{"compound": "V₃CP(130) surface", "space_group": "Cmcm", "system": "top layer P, then V", "method": "DFT (r2SCAN)", "surface energy [J/m²]": 1.51}
{"compound": "chalcopyrite AgAlS₂", "space_group": "I4̄2d", "system": "Sm replacing Ag, under the most favorable growth conditions for the defect", "method": "r2SCAN with HSE06 band edges", "formation energy with Fermi level at valence band top (charge +2) [eV]": -0.95, "formation energy with Fermi level at valence band top (charge +1) [eV]": 1.25, "formation energy with Fermi level at valence band top (charge 0) [eV]": 3.99, "formation energy with Fermi level at valence band top (charge -1) [eV]": 7.26, "formation energy with Fermi level at valence band top (charge -2) [eV]": 10.65}